Simulation summary

Ti Σ7(21-30) grain boundary with Be and Ni solutes; VASP (PBEsol); excess energy per unit grain boundary area: -0.053 J m⁻²; solute segregation energy ΔE_seg: -0.660 eV per solute; eGB: 0.603 Å
Al Σ5(210) grain boundary with two Ni atoms; GGA-PBE; excess energy per unit grain boundary area: -0.342 J m⁻²; solute segregation energy ΔE_seg: -1.00 eV per solute; weakest-bound solute segregation energy: -1.09 eV; eGB: 0.719 Å
V Σ5(310) grain boundary with two C atoms; VASP (PBEsol); excess energy per unit grain boundary area: -0.998 J m⁻²; solute segregation energy ΔE_seg: -1.82 eV per solute; embrittling potency: -1.26 eV per solute
Ir Σ5(310) with Y; VASP (PBEsol); excess energy per unit grain boundary area: -0.125 J m⁻²; solute segregation energy ΔE_seg: -2.87 eV per solute; weakest-bound solute segregation energy: -2.87 eV; eGB: 1.17 Å